Simulation summary

| compound | space group | theory | result |
|---|---|---|---|
| K₃Na₃LiAl₃Ge₂O₁₂ | P1, #1 | DFT (r2SCAN) | hole self-trapping energy 1.40 eV; self-trapped hole level depth 3.00 eV |
| Rb₆Al₃H₄F₁₁ | Pmmm, #47 | DFT (r2SCAN) | hole self-trapping energy 1.31 eV; self-trapped hole level depth 3.20 eV |
| LiTiWSbO₈ | P4̄2₁m, #113 | DFT (r2SCAN) | hole self-trapping energy 0.28 eV; self-trapped hole level depth 1.30 eV |
| KBe₂(BO₃)F₂ | R32, #155 | DFT (r2SCAN) | hole self-trapping energy 1.17 eV; self-trapped hole level depth 3.39 eV |
| NaGeSi₁₂C₁₂H₉ | P1, #1 | r2SCAN+rVV10 | hole self-trapping energy 0.63 eV; self-trapped hole level depth 1.63 eV |
| Cs2SbOF5 | Cm | r2SCAN+rVV10 | hole self-trapping energy 1.17 eV; self-trapped hole level depth 2.53 eV |
| Ca₁₅LaHf₁₅AsO₄₈ | P1, #1 | DFT (r2SCAN) | hole self-trapping energy 1.11 eV; self-trapped hole level depth 2.40 eV |
| ilmenite-type CaSnO₃ | - | DFT (r2SCAN) | hole self-trapping energy 0.64 eV; self-trapped hole level depth 2.05 eV |
| Dy₁₀TiSi₉O₃₄ | Cm, #8 | DFT (r2SCAN) | hole self-trapping energy 1.44 eV; self-trapped hole level depth 3.23 eV |
| ZrTa₂O₇ | C2/c, #15 | DFT (r2SCAN) | hole self-trapping energy 0.52 eV; self-trapped hole level depth 1.71 eV |
| wadeite-type K₂Si₄O₉ | - | DFT (r2SCAN) | hole self-trapping energy 0.74 eV; self-trapped hole level depth 2.34 eV |
| Na2Sr3(O2)4 | C2/c | DFT (r2SCAN) | hole self-trapping energy 1.29 eV; self-trapped hole level depth 2.85 eV |
| cubic perovskite SrSiO₃ | - | DFT (r2SCAN) | hole self-trapping energy 0.31 eV; self-trapped hole level depth 1.16 eV |
| CaHgO₂ | R3̄m, #166 | DFT (r2SCAN) | hole self-trapping energy 0.09 eV; self-trapped hole level depth 0.82 eV |
| Hf₂Ta₂O₉ | Ima2, #46 | DFT (r2SCAN) | hole self-trapping energy 0.36 eV; self-trapped hole level depth 1.21 eV |
| Ba₂CaMoO₆ | I4/m, #87 | r2SCAN+rVV10 | hole self-trapping energy 0.69 eV; self-trapped hole level depth 2.10 eV |
| Ca₁₀(AsO₄)₆(O₂) | P1, #1 | r2SCAN+rVV10 | hole self-trapping energy 1.58 eV; self-trapped hole level depth 3.00 eV |
| K₂HfO₃ | P6₃/mcm, #193 | DFT (r2SCAN) | hole self-trapping energy 0.88 eV; self-trapped hole level depth 2.41 eV; STH level depth on oxygen 2.41 eV |
| beta-HfB₂O₅ | - | DFT (r2SCAN) | hole self-trapping energy 0.72 eV; self-trapped hole level depth 1.90 eV; STH level depth on oxygen 1.90 eV |
| Rb₂WO(O₂)F₄ | Cmc2₁, #36 | r2SCAN+rVV10 | hole self-trapping energy 1.47 eV; self-trapped hole level depth 3.04 eV |
| TlDy₁₅O₂₃(O₂) | P1, #1 | DFT (r2SCAN) | hole self-trapping energy 1.15 eV; self-trapped hole level depth 2.51 eV |
| Mg₁₅ZnS₁₆ | I4̄3m, #217 | DFT (r2SCAN) | hole self-trapping energy 0.12 eV; self-trapped hole level depth 0.81 eV |
| Cs₃LiGe₄O₁₀ | P4̄2₁m, #113 | DFT (r2SCAN) | hole self-trapping energy 0.94 eV; self-trapped hole level depth 2.15 eV |
| Cs6ICl5 | P4/mmm | r2SCAN+rVV10 | hole self-trapping energy 0.53 eV; self-trapped hole level depth 1.54 eV; energy barrier for small-polaron hopping of holes 0.05 eV |